First-principles data

r²SCAN run on tetragonal nickel platinum antimonide Ni2PtSb (space group P4/mmm, no. 123), 121Sb Mössbauer effect finished: isomer shift at Sb nuclei (InSb standard) = 2.35 mm/s, quadrupolar coupling constant at the Sb nucleus = 1.11 mm/s, Sb-site V_zz = -2.52 ×10²¹ V/m², EFG asymmetry (Sb) = 0.20
r²SCAN run on orthorhombic ordered LaMg0.5Zn2.5 (space group Cmcm, no. 63) finished: real part of the relative permittivity at 633 nm = -3.3, ε″(633 nm) = 18
r2SCAN+U run on cubic thallium cadmium molybdenum fluoride Tl2CdMoF6 (space group Fm-3m, no. 225) finished: theoretical energy band gap = 0.00 eV
r²SCAN run on rhombohedral magnesium iridium phosphide Mg2Ir3P (space group R-3m, no. 166) finished: atomic volume = 15.2 Å³/atom